Calculated properties

1. TiCoCuGa (space group F-43m), external pressure of 4 GPa: hybrid DFT (HSE06) average DOS within approximately ±0.2 eV of the Fermi level 0.676 states/eV per atom, average electron speed at the Fermi level 3.380 10⁵ m/s
2. Na$_3$TaS$_4$ (space group P-43m): hybrid DFT (HSE06) calculated band gap E$_g$ 4.0 eV
3. MgCdZn$_5$Se$_7$ (space group R3m): DFT (r2SCAN) harmonic average of the effective mass of holes over crystal directions 0.455 m_0
4. Ba2SrMn2O8 (space group R-3m): HISS maximum atom-resolved spin moment 1.647 Bohr magnetons
5. WNi2 (space group Immm): hybrid DFT (HSE06) average DOS within approximately ±0.2 eV of the Fermi level 0.381 states/eV per atom, average electron speed at the Fermi level 6.528 10⁵ m/s
6. PbF$_4$ (space group I4$_1$/amd): DFT (r2SCAN) lowest Γ-point phonon frequency excluding acoustic modes (imaginary reported as negative) 78.97 cm^-1, ε$_∞$ (isotropic average) 3.052, polarization-averaged long-wavelength refractive index 1.747
7. NbWSiC$_3$ (space group P3m1), ε$_{biax}$ = +1.6% in the (10-10) plane: DFT (LDA) average DOS within approximately ±0.2 eV of the Fermi level 0.446 states/eV per atom, E$_{strained}$ − E$_{unstrained}$ 8.402 meV/atom, direction-averaged in-plane stress σ$_{ip}$ (positive for tension) 7.066 GPa
8. Mg$_2$LaGdSc$_4$Pt$_4$ (space group C2/m): hybrid DFT (HSE06) formation energy -1.0 eV atom⁻¹